Calculated properties

[PBEsol on HSE06 geometries] aluminum nitride (AlN), Y–Y complex (YAl–YAl), charge -1, spin 1/2, about Cs symmetry, nucleus: Al with 4 N at 1.79 to 1.92 Å, 3.28 Å from the atom with the most spin (remark: the isotropic part lacks core polarization): isotropic ²⁷Al hyperfine coupling a = 17.4 MHz, axial ²⁷Al hyperfine coupling b (A∥ = a + 2b) = 0.41 MHz
[PBEsol on HSE06 geometries] alpha-Al2O3, Hf–Zr complex (HfAl–ZrAl), charge +1, spin 1/2, about C3 symmetry, nucleus: Al with 6 O at 1.81 to 1.99 Å, 2.93 Å from the atom with the most spin, mean of 3 alike (remark: the isotropic part lacks core polarization): isotropic ²⁷Al hyperfine coupling a = 4.84 MHz, axial ²⁷Al hyperfine coupling b (A∥ = a + 2b) = 0.41 MHz